DFT results

crystal, symmetry, system, method, remark, result
β-silicon nitride, -, "Au interstitial defect, charge +1, atom: Au with 9 N at 2.37 to 2.86 Å and 3 Si at 2.74 Å, part of the defect", HSE06 ΔSCF on r²SCAN geometries, "such values missed their lab check, which had only other elements; the frozen core may make Au's shifts too large", Au 4f core-level shift with respect to Au_Si in the -3 charge state 2.95 eV
diamond cubic Si, Fd-3m, "interstitial Au, charge +1, atom: Au with 6 Si at 2.45 to 2.46 Å, part of the defect", r²SCAN ΔSCF, "such values missed their lab check, which had only other elements; the reference defect: the ground state's spin is unsure; one k-point can split like atoms by about 0.3 eV; the frozen core may make Au's shifts too large; less sure, as charge may have moved towards the hole", Au 4f core-level shift with respect to Au_Si in the -1 charge state 1.54 eV; final-state screening term in ΔE_B(Au 4f) relative to Au_Si(q = -1) 0.30 eV
α-quartz silica, -, "Si-site Au, charge -1, atom: Au with 4 O at 1.94 to 1.96 Å, part of the defect", HSE06 ΔSCF on r²SCAN geometries, "such values missed their lab check, which had only other elements; the frozen core may make Au's shifts too large", Au 4f core-level shift with respect to Au_Si in the -3 charge state 5.84 eV
β-gallium oxide, -, "Ga-site Au, charge 0, on the Ga site with 6 O at 1.94 to 2.07 Å, atom: Au with 6 O at 2.00 to 2.49 Å, part of the defect", HSE06 ΔSCF on r²SCAN geometries, "such values missed their lab check, which had only other elements; the frozen core may make Au's shifts too large", Au 4f core-level shift with respect to Au_Ga in the -2 charge state 3.41 eV
monoclinic HfO2, P21/c, "interstitial Au, charge +1, atom: Au with 6 O at 2.07 to 2.60 Å and 4 Hf at 2.65 to 2.83 Å, part of the defect", PBEsol ΔSCF on r²SCAN geometries, "such values missed their lab check, which had only other elements; the frozen core may make Au's shifts too large", Au 4f core-level shift with respect to Au_Hf in the -3 charge state 1.73 eV
alpha-alumina, -, "Au interstitial defect, charge +1, atom: Au with 4 O at 2.03 to 2.61 Å, part of the defect", PBEsol ΔSCF on r²SCAN geometries, "such values missed their lab check, which had only other elements; the frozen core may make Au's shifts too large", Au 4f core-level shift with respect to Au_Al in the -2 charge state 1.29 eV